Mg4TiIn in Amm2 | v2-sregTM | density of states within about 0.4 eV of the Fermi level: 0.748 states/eV per atom | spin polarisation near the Fermi level: 10.83 % | largest spin moment on one atom: 0.981 μB
HfTaS2Se2 in Cm | DFT-r2SCAN | density of states within about 0.4 eV of the Fermi level: 0.361 states/eV per atom
CaYS2 in P4/mmm | DFT-HSE06 | density of states within about 0.4 eV of the Fermi level: 0.244 states/eV per atom
Ta5VPd2 in P-4m2 | DFT-PBEsol | density of states within about 0.4 eV of the Fermi level: 1.075 states/eV per atom | spin polarisation near the Fermi level: 2.14 % | largest spin moment on one atom: 0.206 μB